DFT results

crystal; space group; system; functional; remark; result
gas-phase dissociative electron attachment e⁻ + Ru(allyl)Br(CO)2 → RuBr(CO)2 + allyl⁻; -; -; B2GP-PLYP-D3(BJ)//ωB97X-D3(BJ); not checked against measurements; 0 K thermochemical threshold energy 2.08 eV
wurtzite Al0.75Sc0.25N doped with O (6.25% of anion sites), charge-compensated by cation vacancies (2.08% of cation sites); -; (0001) film at -1% biaxial strain, one quasi-random Al35Sc12N45O3 cell, single domain; r²SCAN+rVV10; not checked against measurements; "e33 1.80 C m⁻²; e31 -0.71 C m⁻²; e15 -0.33 C m⁻²; effective e31 of a clamped film -1.52 C m⁻²"
PH3/t-MoSi2(112) (Si-terminated); -; -; RPBE//rev-vdW-DF2; the same calculation in rev-vdW-DF2 missed its lab check on binding energies; "ΔG_ads (harmonic approximation, 200 °C, 10 Pa) 0.88 eV; ΔG_ads (harmonic approximation, 300 °C, 10 Pa) 1.09 eV; ΔG_ads (harmonic approximation, 400 °C, 10 Pa) 1.31 eV"
Ruddlesden-Popper Sr3Ti2O7 supercell (2 f.u.) containing 2 La on the Sr sublattice and 2 Sc on the Ti sublattice; -; lowest arrangement found, stress-free, space group P-1; r²SCAN+rVV10; not checked against measurements; "average bond length d_av of Sr 2.706 angstrom; shortest Sr bond length 2.448 angstrom; Sr effective coordination number 9.2; max. Sr displacement from ideal site 0.06 angstrom; average bond length d_av of La 2.521 angstrom; shortest La bond length 2.327 angstrom"
magnesia (MgO); No. 225; F at an interstitial site (F(i)), charge -1, no free-carrier scattering, 1e20 defects/cm³; HSE06 (partly with r²SCAN force constants) + T-matrix and Boltzmann transport; "the same calculation in r2SCAN missed its lab check on dopants that give free carriers; the defect's scattering is probably a little low; may not be converged in the phonon mesh"; "lattice thermal conductivity κ_L at room temperature for a boundary mean free path of 20 nm 15.2 W/m·K; lattice thermal conductivity κ_L at room temperature for a boundary mean free path of 100 nm 22.4 W/m·K; lattice thermal conductivity κ_L at room temperature for a boundary mean free path of 1000 nm 28.4 W/m·K"
Ta4AlC3 MAX phase; -; r2SCAN structure; HSE06; -; "ballistic conductance per unit area across the (0001) plane 0.353 ×10¹⁵ S/m²; ballistic conductance per unit area across the (10-10) plane 0.439 ×10¹⁵ S/m²; ballistic conductance per unit area across the (11-20) plane 0.446 ×10¹⁵ S/m²; ballistic conductance per unit area across the (10-11) plane 0.439 ×10¹⁵ S/m²"
glassy InGaZnO4; -; "Zn atom (bonded to 5 O; 3.52 Å from the defect) at interstitial H (charge -1; as H on metal; nearest metals Zn at 1.7 Å, In at 1.8 Å, Ga at 2.9 Å, Zn at 3.0 Å and In at 3.2 Å)"; r²SCAN; "such values missed their lab check; a learned potential made the glass; usually not the lowest form at this charge; includes a lasting rearrangement of the glass"; "C_Q (e²qQ/h) of ⁶⁷Zn 12.3 MHz; asymmetry parameter of the nuclear quadrupole interaction 0.58"
an isolated pair of neutral C and Ga atoms; -; lowest electronic state found, spin-unrestricted; scalar-relativistic r²SCAN; -; "⟨S**2⟩ at r = 1.5 Å 3.76; ⟨S**2⟩ at r = 1.6 Å 3.76"
methylated amorphous SiO2 (a model of SiOCH), with 2.8 Si-CH3 and 1.4 OH per nm²; -; "tricarbonyl(trimethylenemethane)ruthenium adsorbed on a full inhibitor layer of benzoic acid (bound by PhCOOH + OH* → C7H5O2* + H2O; 0.7 per nm²), 1.45 nm² cell"; rev-vdW-DF2//r²SCAN+rVV10; "not checked against measurements; one patch of a glass that a learned potential made; the slab may have a lower form"; ΔE_ads for the molecularly adsorbed state (negative = stable) -0.55 eV
CH3 adsorbate on NiSi2(111), Si-terminated; -; -; RPBE//rev-vdW-DF2; the same calculation in rev-vdW-DF2 missed its lab check on binding energies; "ΔG_ads (harmonic approximation, 200 °C, 10 Pa) -1.04 eV; ΔG_ads (harmonic approximation, 300 °C, 10 Pa) -0.80 eV; ΔG_ads (harmonic approximation, 400 °C, 10 Pa) -0.56 eV"
a-InGaZnO (In:Ga:Zn = 1:2:1); -; In atom (bonded to 6 O at 2.05 to 2.39 Å), defect-free, quenched sample 3; r²SCAN with semicore states; "such values missed their lab check, which had only other elements; a learned potential made the glass"; QCC C_Q for In-115 -295 MHz
polar o-ZrO2 with 6.25% of the cations replaced by Er and 1.56% of the O sites left vacant as compensation; -; (111) film at +2% biaxial strain, one quasi-random Zr30Er2O63 cell; r²SCAN+rVV10; -; "⟨Z*⟩ of Er 3.94 e; ⟨Z*⟩ of Zr 5.34 e; ⟨Z*⟩ of O -2.67 e"
H adatom on fcc Al(111), one per surface cell; -; 111 Å² surface cell; r²SCAN + Boltzmann transport; this method missed its lab check; "degree of diffuse electron scattering, 1 - p (0 when purely specular) 0.512; dρ/d(1/t) per surface in the thick-film limit 4.85 μΩ cm nm; diffuse surface scattering cross section per defect 3.9 Å²; defect-induced increase in the resistivity-thickness product, scaled to a defect density of 1 nm⁻² 0.37 μΩ cm nm"
Si dangling bond backed by two C and one N near the nitrided SiO2/4H-SiC(11-20) interface; -; 0.6 Å into the 4H-SiC from interface 2, total charge 0, reaction: Si• + NH3 → Si-NH2 + H; r²SCAN+rVV10; "one path at one site in one model; the bonds that change differ from those named; not checked against measurements"; "forward activation energy 1.70 eV; reverse activation energy 0.57 eV; energy of reaction (final minus initial state) 1.14 eV"
gas-phase reaction Bi(OiPr)3 → Bi(OH)(OiPr)2 + propene; -; -; PBE0-D3(BJ); not checked against measurements; "ΔrH(298 K) 69.5 kJ mol⁻¹; ΔS_rxn at 298 K and 1 bar 204 J/(mol K)"
MoSi2-type Hf2Cu; No. 139; r2SCAN structure; r²SCAN + SOC + Boltzmann transport with a constant mean free path; not checked against measurements; "transverse ordinary magnetoresistance Δρ/ρ_0 (three-axis mean, B × mean free path = 100 T·nm) 1.3 %; transverse ordinary magnetoresistance Δρ/ρ_0 (three-axis mean, B × mean free path = 1000 T·nm) 45 %; orbital magnetoresistance with field parallel to current (average of three axes, B times mean free path = 100 T nm) 0.46 %; orbital magnetoresistance with field parallel to current (average of three axes, B times mean free path = 1000 T nm) 11 %"